Calculations on GaVSe$_3$ (P2$_1$/m) with r2SCAN with spin–orbit coupling yield an orbital moments (spins along [−0.47 0 1], V) of -0.015 μB.